Crystal  Symmetry  Theory  Remark  Result
FeCo2Ni  I-4m2  LDA  -  magnetocrystalline anisotropy energy density (positive for an easy axis) 0.598 MJ/m³; orbital moment m_orb of the most strongly magnetic element 0.054 μ_B; Voigt-Reuss-Hill Poisson ratio ν_VRH 0.293; speed of sound (longitudinal, polycrystalline) 6.528 km/s; polycrystalline transverse sound velocity 3.534 km/s; Debye characteristic temperature from elastic data 541.5 K
FeCo2Ge  P4/mmm  GGA-PBEsol  -  magnetocrystalline anisotropy energy density (positive for an easy axis) -0.706 MJ/m³; orbital moment m_orb of the most strongly magnetic element 0.068 μ_B; Voigt-Reuss-Hill Poisson ratio ν_VRH 0.338; speed of sound (longitudinal, polycrystalline) 5.851 km/s; polycrystalline transverse sound velocity 2.892 km/s; Debye characteristic temperature from elastic data 430.6 K
ScMnPd2  P4/mmm  GGA-PBEsol  -  magnetocrystalline anisotropy energy density (positive for an easy axis) -0.513 MJ/m³; orbital moment m_orb of the most strongly magnetic element 0.018 μ_B; Voigt-Reuss-Hill Poisson ratio ν_VRH 0.313; speed of sound (longitudinal, polycrystalline) 5.160 km/s; polycrystalline transverse sound velocity 2.694 km/s; Debye characteristic temperature from elastic data 360.8 K
Mn2GeSn  P4/mmm  LDA  not the ground state; doubtful: it relaxed to a cell whose proportions differ from the given one's by over 8%  magnetocrystalline anisotropy energy density (positive for an easy axis) 0.150 MJ/m³; orbital moment m_orb of the most strongly magnetic element 0.026 μ_B; Voigt-Reuss-Hill Poisson ratio ν_VRH 0.421; speed of sound (longitudinal, polycrystalline) 4.519 km/s; polycrystalline transverse sound velocity 1.664 km/s; Debye characteristic temperature from elastic data 237.1 K
TiFe2In  P4/mmm  rVV10  -  magnetocrystalline anisotropy energy density (positive for an easy axis) -0.255 MJ/m³; orbital moment m_orb of the most strongly magnetic element 0.029 μ_B; Voigt-Reuss-Hill Poisson ratio ν_VRH 0.276; speed of sound (longitudinal, polycrystalline) 5.611 km/s; polycrystalline transverse sound velocity 3.119 km/s; Debye characteristic temperature from elastic data 426.0 K
Fe7Pd  Pmmm  GGA-PBEsol  -  magnetocrystalline anisotropy energy density (positive for an easy axis) 0.085 MJ/m³; orbital moment m_orb of the most strongly magnetic element 0.051 μ_B; Voigt-Reuss-Hill Poisson ratio ν_VRH 0.319; speed of sound (longitudinal, polycrystalline) 5.661 km/s; polycrystalline transverse sound velocity 2.920 km/s; Debye characteristic temperature from elastic data 428.7 K
FeRh2In  Pm-3m  GGA-PBEsol  -  magnetocrystalline anisotropy energy density (positive for an easy axis) 0.000 MJ/m³; orbital moment m_orb of the most strongly magnetic element 0.070 μ_B; relative energy E_rel (reference: Fm-3m ordering) -8.686 meV atom⁻¹; Voigt-Reuss-Hill Poisson ratio ν_VRH 0.386
TiFe2Ga  P4/mmm  GGA-PBEsol  -  magnetocrystalline anisotropy energy density (positive for an easy axis) 0.105 MJ/m³; orbital moment m_orb of the most strongly magnetic element 0.022 μ_B; Voigt-Reuss-Hill Poisson ratio ν_VRH 0.292; speed of sound (longitudinal, polycrystalline) 6.459 km/s; polycrystalline transverse sound velocity 3.501 km/s; Debye characteristic temperature from elastic data 509.8 K
NbCo2Fe  P4/mmm  GGA-PBEsol  not the ground state  magnetocrystalline anisotropy energy density (positive for an easy axis) -0.025 MJ/m³; orbital moment m_orb of the most strongly magnetic element 0.052 μ_B; Voigt-Reuss-Hill Poisson ratio ν_VRH 0.341; speed of sound (longitudinal, polycrystalline) 5.919 km/s; polycrystalline transverse sound velocity 2.908 km/s; Debye characteristic temperature from elastic data 421.1 K
Sc2CoAl  P4/mmm  GGA-PBEsol  -  magnetocrystalline anisotropy energy density (positive for an easy axis) 0.029 MJ/m³; orbital moment m_orb of the most strongly magnetic element 0.036 μ_B; Voigt-Reuss-Hill Poisson ratio ν_VRH 0.282; speed of sound (longitudinal, polycrystalline) 6.079 km/s; polycrystalline transverse sound velocity 3.351 km/s; Debye characteristic temperature from elastic data 433.5 K
Fe2Co3MnNi2  Cmmm  LDA  not the ground state; doubtful  magnetocrystalline anisotropy energy density (positive for an easy axis) 0.736 MJ/m³; orbital moment m_orb of the most strongly magnetic element 0.055 μ_B; Voigt-Reuss-Hill Poisson ratio ν_VRH 0.255; speed of sound (longitudinal, polycrystalline) 6.791 km/s; polycrystalline transverse sound velocity 3.896 km/s; Debye characteristic temperature from elastic data 596.1 K
Mn2GeIn  P4/mmm  GGA-PBEsol  -  magnetocrystalline anisotropy energy density (positive for an easy axis) 0.561 MJ/m³; orbital moment m_orb of the most strongly magnetic element 0.024 μ_B; Voigt-Reuss-Hill Poisson ratio ν_VRH 0.293; speed of sound (longitudinal, polycrystalline) 5.009 km/s; polycrystalline transverse sound velocity 2.708 km/s; Debye characteristic temperature from elastic data 372.0 K